hexagonal NaMgB$_{4}$ (space group P6/mmm) (spin-orbit: if heavy) was studied in anisotropic Eliashberg theory in r2SCAN, where its T$_{c}$ (anisotropic Eliashberg, r2SCAN, any SOC correction included) equals 46.2 K.

Within anisotropic Eliashberg theory in r2SCAN, NiSi2 (space group Fm-3m) (spin-orbit: if heavy) is found to have a T$_{c}$ (anisotropic Eliashberg, r2SCAN, any SOC correction included) of 0.0 K.

Within anisotropic Eliashberg theory in r2SCAN, tetragonal Sr$_{2}$Rh (space group I4/m) (spin-orbit: if heavy) is found to have a T$_{c}$ (anisotropic Eliashberg, r2SCAN, any SOC correction included) of 0.0 K.

Within anisotropic Eliashberg theory in r2SCAN, tetragonal Mo$_{2}$CuIn$_{8}$ (space group P4/mmm) (spin-orbit: if heavy) is found to have a T$_{c}$ (anisotropic Eliashberg, r2SCAN, any SOC correction included) of 0.0 K.

Within anisotropic Eliashberg theory in r2SCAN, orthorhombic Pd$_{2}$B (space group Pnnm) (spin-orbit: if heavy) is found to have a T$_{c}$ (anisotropic Eliashberg, r2SCAN, any SOC correction included) of 0.0 K.

Within anisotropic Eliashberg theory in r2SCAN, orthorhombic Nb$_{2}$BC (space group Cmcm) (spin-orbit: if heavy) is found to have a T$_{c}$ (anisotropic Eliashberg, r2SCAN, any SOC correction included) of 7.4 K.

orthorhombic V$_{3}$BN (space group Pnma) was studied in anisotropic Eliashberg theory in r2SCAN, where its T$_{c}$ (anisotropic Eliashberg, r2SCAN, any SOC correction included) equals 1.5 K.

Within anisotropic Eliashberg theory in r2SCAN, orthorhombic Cu$_{7}$Ag (space group Pmmm) is found to have a T$_{c}$ (anisotropic Eliashberg, r2SCAN, any SOC correction included) of 0.0 K.

trigonal InMoN$_{2}$ (space group P3m1) (spin-orbit: if heavy) was studied in anisotropic Eliashberg theory in r2SCAN, where its T$_{c}$ (anisotropic Eliashberg, r2SCAN, any SOC correction included) equals 8.1 K.

Within anisotropic Eliashberg theory in r2SCAN, tetragonal ScTi$_{4}$N$_{4}$ (space group I4/m) (spin-orbit: if heavy) is found to have a T$_{c}$ (anisotropic Eliashberg, r2SCAN, any SOC correction included) of 1.6 K.

rhombohedral K$_{3}$La$_{2}$AsS$_{2}$ (space group R$\bar{3}$m) (spin-orbit: if heavy) was studied in anisotropic Eliashberg theory in r2SCAN, where its T$_{c}$ (anisotropic Eliashberg, r2SCAN, any SOC correction included) equals 0.0 K.

Within anisotropic Eliashberg theory in r2SCAN, rock-salt VC (spin-orbit: if heavy) is found to have a T$_{c}$ (anisotropic Eliashberg, r2SCAN, any SOC correction included) of 19.7 K.

Within anisotropic Eliashberg theory in r2SCAN, monoclinic Sc$_{6}$S$_{5}$ (space group C2/m) is found to have a T$_{c}$ (anisotropic Eliashberg, r2SCAN, any SOC correction included) of 0.2 K.

tetragonal AlSi$_{2}$ (space group I4$_{1}$/amd) (spin-orbit: if heavy) was studied in anisotropic Eliashberg theory in r2SCAN, where its T$_{c}$ (anisotropic Eliashberg, r2SCAN, any SOC correction included) equals 0.6 K.

Within anisotropic Eliashberg theory in r2SCAN, trigonal ScAsS (space group P3m1) (spin-orbit: if heavy) is found to have a T$_{c}$ (anisotropic Eliashberg, r2SCAN, any SOC correction included) of 1.6 K.

Within anisotropic Eliashberg theory in r2SCAN, rhombohedral Zr$_{7}$N (space group R$\bar{3}$) (spin-orbit: if heavy) is found to have a T$_{c}$ (anisotropic Eliashberg, r2SCAN, any SOC correction included) of 6.8 K.

tetragonal TiAl$_{7}$ (space group P4/nmm) (spin-orbit: if heavy) was studied in anisotropic Eliashberg theory in r2SCAN, where its T$_{c}$ (anisotropic Eliashberg, r2SCAN, any SOC correction included) equals 0.2 K.

Within anisotropic Eliashberg theory in r2SCAN, rhombohedral InAs$_{2}$Se$_{2}$ (space group R$\bar{3}$m) (spin-orbit: if heavy) is found to have a T$_{c}$ (anisotropic Eliashberg, r2SCAN, any SOC correction included) of 1.4 K.

Ba4Al4Ge3Si (space group P-6m2) (spin-orbit: if heavy) was studied in anisotropic Eliashberg theory in r2SCAN, where its T$_{c}$ (anisotropic Eliashberg, r2SCAN, any SOC correction included) equals 9.4 K.

monoclinic Ti$_{2}$V$_{3}$C$_{5}$ (space group C2/m) was studied in anisotropic Eliashberg theory in r2SCAN, where its T$_{c}$ (anisotropic Eliashberg, r2SCAN, any SOC correction included) equals 6.7 K.

hexagonal Zr$_{2}$Mo$_{3}$Al (space group P6$_{3}$/mmc) (spin-orbit: if heavy) was studied in anisotropic Eliashberg theory in r2SCAN, where its T$_{c}$ (anisotropic Eliashberg, r2SCAN, any SOC correction included) equals 2.6 K.

Within anisotropic Eliashberg theory in r2SCAN, orthorhombic BaGe (space group Cmcm) (spin-orbit: if heavy) is found to have a T$_{c}$ (anisotropic Eliashberg, r2SCAN, any SOC correction included) of 0.0 K.

cubic ScTiAl$_{6}$ (space group Fm$\bar{3}$m) (spin-orbit: if heavy) was studied in anisotropic Eliashberg theory in r2SCAN, where its T$_{c}$ (anisotropic Eliashberg, r2SCAN, any SOC correction included) equals 0.0 K.

Within anisotropic Eliashberg theory in r2SCAN, rhombohedral TiV$_{4}$C$_{5}$ (space group R$\bar{3}$m) (spin-orbit: if heavy) is found to have a T$_{c}$ (anisotropic Eliashberg, r2SCAN, any SOC correction included) of 10.4 K.